Simulation summary

Formula & Space group & Case & experiment & Method & Remark & Result \\
\hline
Na2AcSbTe4 & P2/m & Se substituting for Te (next to 1 Ac, 3 Na and 2 Sb), 1 in 16 & - & B3PW91 & - & calculated largest energy gap near the Fermi level 1.678 eV; calculated E_gap (HOMO-LUMO) 1.678 eV \\
RbH₃O₂ & Cmc2₁, No. 36 & - & - & DD-r2SCANH & - & calculated largest energy gap near the Fermi level 8.461 eV; calculated E_gap (HOMO-LUMO) 8.461 eV \\
β1-K₂ThF₆ & - & O-on-F substitution (10-fold site), 8.33% O & - & DFT-HSE06 & - & calculated largest energy gap near the Fermi level 3.894 eV; calculated E_gap (HOMO-LUMO) 3.894 eV; net spin magnetization integrated over the cell 1 μ_B; largest local magnetic moment (spin contribution) 0.917 μ_B \\
Mg₃HfTi₂N₆ & C2/m, No. 12 & neutral N self-interstitial, 48-atom cell & - & r2SCAN0 & - & calculated largest energy gap near the Fermi level 2.109 eV; calculated E_gap (HOMO-LUMO) 2.109 eV; net spin magnetization integrated over the cell 1 μ_B; largest local magnetic moment (spin contribution) 0.284 μ_B \\
rock-salt SrO & Fm-3m & - & band gap 5.9 eV (rock-salt) & DFT-HSE06 & - & calculated largest energy gap near the Fermi level 4.767 eV; calculated E_gap (HOMO-LUMO) 4.767 eV \\
FrTlCl3 & R-3 & - & - & DSH & doubtful & calculated largest energy gap near the Fermi level 2.404 eV \\
ordered Cd₀.₈₇₅Hg₀.₁₂₅S & P3m1, No. 156 & neutral Hg-on-Cd antisite defect (site 7 of 7), 48-atom cell & - & DFT-HSE06 & - & calculated largest energy gap near the Fermi level 1.597 eV; calculated E_gap (HOMO-LUMO) 1.597 eV \\
InGa₅P₃Sb₃ & P1, No. 1 & - & - & DFT-HSE06 & - & calculated largest energy gap near the Fermi level 0.358 eV; calculated E_gap (HOMO-LUMO) 0.358 eV \\
HfZr2TiO8 & C2/m & - & - & DD-PBE0 & - & calculated largest energy gap near the Fermi level 4.325 eV; calculated E_gap (HOMO-LUMO) 4.325 eV \\
chalcopyrite In₀.₅Ga₀.₅Sb & - & - & In0.5Ga0.5Sb (alloy, F-43m): band gap 0.34 eV & r2SCAN+rVV10 & - & calculated largest energy gap near the Fermi level 0.260 eV; calculated E_gap (HOMO-LUMO) 0.260 eV \\
double perovskite Cs₂AgAuCl₆ & I4/mmm, No. 139 & I-on-Cl substitution (next to 1 Au), 1 in 18 & - & B3LYP & - & calculated largest energy gap near the Fermi level 1.590 eV; calculated E_gap (HOMO-LUMO) 1.508 eV \\
AsSeCl & C2/m, No. 12 & neutral As-on-Se antisite defect, 36-atom cell & - & r2SCAN-L & - & calculated largest energy gap near the Fermi level 0.979 eV; calculated E_gap (HOMO-LUMO) 0.000 eV \\
SrCO₃ & Imm2, No. 44 & - & - & r2SCAN+D4 & - & calculated largest energy gap near the Fermi level 5.156 eV; calculated E_gap (HOMO-LUMO) 5.156 eV \\
geikielite (MgTiO₃) & R3̄, No. 148 & Te-on-Ti substitution, 1 in 8 & undoped MgTiO3 (geikielite, R-3): band gap 3.7 eV & DFT-HSE06 & - & calculated largest energy gap near the Fermi level 2.943 eV; calculated E_gap (HOMO-LUMO) 2.943 eV \\
NiRhF6 & R-3 & - & - & DFT-HSE06 & doubtful & calculated largest energy gap near the Fermi level 2.013 eV \\
Al₄N₃P & Pm, No. 6 & Si-on-P substitution, 1 in 4 & - & DFT-r2SCAN & - & calculated largest energy gap near the Fermi level 1.378 eV; calculated E_gap (HOMO-LUMO) 0.251 eV \\